Simulation summary

NaTlO₂ (101̄7) surface (R3̄m, rhombohedral) | r2SCAN | surface energy: 0.70 J/m2
ZnSiN₂ (100) surface (P4₁2₁2, tetragonal) | r2SCAN | surface energy: 1.60 J/m2
AgCuZnSiSe₄ (211) surface (I4̄, tetragonal) | r2SCAN | surface energy: 0.46 J/m2
Ge₃AsTe₄ (141) surface (Imm2, orthorhombic) | r2SCAN+rVV10 (remark: perhaps lowered by a distortion) | surface energy: 0.30 J/m2
ZrTl (112) surface (Cmcm, orthorhombic) | r2SCAN | surface energy: 1.04 J/m2
NaCuZnSiS₄ (100) surface (I4̄, tetragonal) | r2SCAN | surface energy: 0.39 J/m2
Ca₃SbN (111) surface (Cmcm, orthorhombic) | r2SCAN | surface energy: 0.58 J/m2
SO3 (I-42d), (310) surface | r2SCAN | surface energy: 0.02 J/m2
ScHfRe₃Al (0001) surface (P6₃mc, hexagonal) | r2SCAN | surface energy: 2.36 J/m2
NaLaTi₂O₆ (011̄8) surface (R32, rhombohedral) | r2SCAN | surface energy: 1.16 J/m2
Tl2CS3 (C2/c), (11-2) surface | r2SCAN+rVV10 | surface energy: 0.30 J/m2
Lu3CuSiSe7 (P63), (10-10) surface, another cut | r2SCAN | surface energy: 0.54 J/m2
Ag₃VTe₄ (111) surface (P4̄3m, cubic) | r2SCAN (remark: may be polar) | surface energy: 0.35 J/m2
TlSr₁₆Bi₈Sc₆RhO₄₈ (111̄) surface (P1̄, triclinic) | r2SCAN | surface energy: 1.22 J/m2
Li₄CaO (110) surface (P4/nmm, tetragonal) | r2SCAN | surface energy: 0.51 J/m2
Ta₅C₃N₃ (001) surface (Cmcm, orthorhombic) | r2SCAN | surface energy: 1.18 J/m2